- gas-phase reaction InCl2(OSiMe3) → InCl2 + OSiMe3: ωB97M-V//PBE0-D3(BJ) (remark: not checked against measurements) enthalpy of bond dissociation at 298 K 359.7 kJ/mol, ΔG (298 K, 1 bar) 305 kJ/mol, ΔG (500 K, 1 bar) 265 kJ/mol, ΔG (700 K, 1 bar) 225 kJ/mol
- amorphous oxide with a metal composition of In:Ga:Zn = 4:1:1, In atom (bonded to 6 O; 3.54 Å from the defect) at interstitial H (charge +1; as a hydroxyl; nearest metals Zn at 2.4 Å, In at 2.5 Å, In at 2.6 Å, In at 2.7 Å and In at 2.7 Å): HSE06 on r²SCAN geometries (remark: such values missed their lab check, which had only other elements; a learned potential made the glass; the sign means little, as η is near 1) quadrupole coupling constant C_Q of ¹¹⁵In -83 MHz
- cubic diamond (C), K on a lattice site, under the most favourable growth conditions for the dopant, Δμ_K = -0.47 eV and Δμ_C = 0.12 eV relative to the elemental phases: r²SCAN with HSE06 band edges (remark: not converged with the cell's size; an unsure finite-size correction; not checked against measurements) charge-state -3 formation energy (E$_{F}$ at the VB maximum) 33.71 eV
- Cu [Fm$\bar{3}$m], substitutional P-S pair (both on Cu sites), 108-site supercell, 3.14 Å apart, on lattice sites 2.53 Å apart, sharing no host neighbours: r2SCAN relaxation volume difference ΔΩ$_{rel}$ (pair minus sum of isolated defects) 1.5 Å³, maximum host-atom displacement 0.12 angstrom, Bader charge on P -0.56 e, d$_{min}$(P-Cu) 2.34 angstrom, off-centre shift of phosphorus relative to its lattice site 0.24 angstrom, Bader charge on S -0.75 e
- O vacancy near the interface of SiO$_{2}$ on a Si$_{0.75}$Ge$_{0.25}$(001) layer strained to the Si lattice, 2.0 Å into the amorphous SiO2 from interface 1, total charge 0, reaction: Si-Si + H2 → Si-H + H-Si: HISS + transition-state theory with a kT/h prefactor (remark: one path at one site in one model; may include a change elsewhere in the stack; not checked against measurements) log10 k$_{r}$ (s⁻¹, ZPE-corrected, T = 125 °C) -20.9, log10 k$_{r}$ (s⁻¹, ZPE-corrected, T = 400 °C) -6.9
- gaseous C2H5I, name: iodoethane: binary-encounter-Bethe (BEB) theory on Hartree-Fock orbitals with an ωB97M-V threshold (remark: not checked against measurements) total electron ionization cross section at 10 eV 0.389 Å², total electron ionization cross section at 12 eV 1.37 Å², total electron ionization cross section at 15 eV 2.95 Å², total electron ionization cross section at 20 eV 5.50 Å², total electron ionization cross section at 30 eV 8.75 Å², total electron ionization cross section at 50 eV 11.0 Å²
- α-cristobalite SiO2(101) with 4.9 single silanols per nm², band of the O-H stretch of hydrogen-bonded OH bonded to Hf and Si (one mode per cell) at the reacting site before the step O-HfCl3* + H2O → O-HfCl2(OH)* + HCl (earlier: HfCl4 binds at O-H and loses Cl as HCl), 1.6 nm² cell: r²SCAN+rVV10 bond length averaged over the stretching bonds 0.978 angstrom, Cartesian interatomic force constant along the bond 42.9 eV/Å², H···O H-bond distance 2.15 angstrom
- low-density non-crystalline InGaZnO$_{4}$ (mass density 5.24 g/cm³), Ga atom (bonded to 4 O; 3.69 Å from the defect) at an O vacancy (charge 0; the missing O was bonded to 1 In and 2 Zn; nearest metals In at 1.7 Å, Zn at 1.7 Å, Zn at 2.9 Å, Ga at 3.1 Å and Ga at 3.3 Å): r2SCAN (remark: such values missed their lab check; a learned potential made the glass) quadrupole interaction constant C_Q of the ⁷¹Ga nucleus 19.2 MHz, η (EFG) 0.44
- reaction Ti(CH3NCH2)(N(CH3)2)Cl2* → Ti(N(CH3)2)Cl2* + CH3NCH2* on Al-terminated Al3Ti(110): optB88-vdW//rev-vdW-DF2 (remark: this method puts whole depositions too far uphill) reaction energy for separately adsorbed reactants and products 0.20 eV
- lone antimony adatom on suspended monolayer 1H-MoSe$_{2}$ with one oxygen dopant replacing an Se atom of the upper face: HSE06+rVV10 on r²SCAN+rVV10 geometries (remark: not checked against measurements; assumes that the spin changes freely) activation energy for passing through the sheet from above, starting from the landing site 3.99 eV, energy barrier for penetration through the sheet from below, measured from the landing site 3.82 eV
- 5-layer stack of BN in Ab Ba Ac Ca Ac stacking, site order: bottom to top, uppercase = anion: optB86b-vdW (remark: not checked against measurements) unit-cell parameter frozen at the single-layer value 2.510 angstrom, interlayer binding energy per unit area per interface 25.41 meV Å⁻², potential step (top vacuum minus bottom vacuum) 147.6 mV, out-of-plane 2D polarisation (positive upwards) 1.307 pC/m
- the aqueous equilibrium [Co(H2O)6]³⁺ + SO4²⁻ ⇌ [Co(SO4)(H2O)5]⁺ + H2O, ligand, in any protonation state: sulfate: r²SCAN-D4/SMD//B3LYP-D4 with no outer waters (remark: the same calculation in ωB97M-V/SMD missed its lab check; the method's mean absolute error on like measurements is 8.8 log units) common logarithm of the equilibrium binding constant at 25 °C 23.0
- dissociative electron attachment to gas-phase SnBr$_{3}$I yielding I⁻ and SnBr$_{3}$: ωB97M-V//ωB97X-D3(BJ) (remark: not checked against measurements) thermochemical threshold at 0 K -0.65 eV
- Hf$_{0.5}$Zr$_{0.5}$O$_{2}$:Gd (Pca2₁, 6.25% cation-site substitution, 1.56% of O sites vacant for charge balance), single-domain (001) epitaxial film at -3% in-plane biaxial strain, single Hf$_{15}$Zr$_{15}$Gd$_{2}$O$_{63}$ SQS, 1 ∥ long axis, 3 ∥ polarization defined relative to the fluorite phase: r²SCAN+rVV10 (remark: not checked against measurements) elastic tensor component C$_{11}$ 453 GPa, elastic tensor component C$_{22}$ 373 GPa, elastic tensor component C$_{33}$ 417 GPa, elastic tensor component C$_{23}$ 150 GPa, elastic tensor component C$_{13}$ 149 GPa, elastic tensor component C$_{12}$ 211 GPa
- initially bare MgO(100), after adsorbing 2.8 HCl per nm², 1.41 nm² cell: rev-vdW-DF2//r²SCAN+rVV10 (remark: a rebuilt layer, which a real surface needn't reach) surface-modification-induced change in vacuum level relative to the electrostatic potential at the slab center 1.54 eV
- Nb(110) with 7.3×10¹⁴ cm⁻² F adsorbed on the terrace, etch step *NbF2 + *F → NbF3(g) (the Nb is an adatom, and takes F from the terrace), A = 1.23 nm² per surface cell: rev-vdW-DF2//r²SCAN+rVV10 (remark: not checked against measurements; the open-shell product is less sure) reaction energy with the separated products as the final state 3.72 eV, energy change on desorption of the gaseous product 3.10 eV
- aqueous conversion of [CuBr(H2O)4]⁺ (square pyramidal, doublet) to [CuBr(H2O)3]⁺ (square planar, doublet), balanced with H2O(l): r²SCAN-D4/SMD//B3LYP-D4 with no outer waters (remark: not checked against measurements) change in standard Gibbs free energy at 25 °C 17.2 kJ/mol
- free-standing (110) slab of tetragonal (P42/nmc) ZrO$_{2}$ with 2 cation layers, 2 adsorbed H$_{2}$O per face per 26 Å² surface unit cell, indices based on a 3.6 × 3.6 × 5.2 Å unit cell: r²SCAN+rVV10 (remark: not checked against measurements) avg. cation Bader charge, cation layer no. 1 from surface, avg. of both faces 2.71 e
- wurtzite AlN [P63mc], Zr on Al's site, net spin 0 μB at charge +1 and 1 μB at charge 0: r2SCAN (remark: such values missed their lab check) emission bandwidth at 0 K for hole capture by a center of charge 0 0.50 eV
- Ca-substituted m-phase ZrO$_{2}$ (P21/c) with a Ca cation fraction of 3.12% and a compensating O-vacancy fraction of 1.56%, coherent with the (001) plane of the polar phase at +2% biaxial strain, in its own most stable orientation, one SQS supercell (Zr$_{31}$CaO$_{63}$): r²SCAN+rVV10 effective coordination number around Ca 5.9, average bond length of Ca 2.272 angstrom, effective coordination number around Zr 6.6, average bond length of Zr 2.137 angstrom, effective coordination number around O 3.4, average bond length of O 2.142 angstrom
- Sc$_{5}$Si$_{3}$ [P6$_{3}$/mcm], structure optimized with r2SCAN: HSE06 specific Sharvin conductance, (0001) plane 0.239 ×10¹⁵ S/m², specific Sharvin conductance, (10$\bar{1}$0) plane 0.210 ×10¹⁵ S/m², specific Sharvin conductance, (11$\bar{2}$0) plane 0.207 ×10¹⁵ S/m², specific Sharvin conductance, (10$\bar{1}$1) plane 0.237 ×10¹⁵ S/m²
- AsGa [F$\bar{4}$3m], stretched along [111] with all other stress components relaxed to a constant 2 GPa hydrostatic tension, stress and strain in excess of their hydrostatic values: r2SCAN (remark: not checked against measurements) ideal tensile strength (ITS, first local maximum in true stress) 10.8 GPa, critical engineering strain ε$_{c}$ at peak tensile stress 13.8 %
- TiN (100), bare, full inhibitor layer of butanoic acid (bound by nPrCOOH → C4H7O2* + ½ H2), 5.6 molecules per nm² in a 1.78 nm² surface cell: r²SCAN+rVV10 (remark: its electronic state is in doubt) work function Φ 3.05 eV
- GeMe4 adsorbed on hydroxylated α-Al2O3(0001), with 15.3 bridging OH per nm², coverage 0.73 per nm², intact: r²SCAN+rVV10 Bader charge on the adsorbate (net, positive for electron loss) 0.00 e, adsorption-induced change in vacuum level, ΔE$_{vac}$ 0.07 eV